DFT results

## AgIn₂Sn (P4mm)
SCAN results
remark: doubtful: it includes the strain energy of another functional's geometry
heat of formation: 0.05 eV atom⁻¹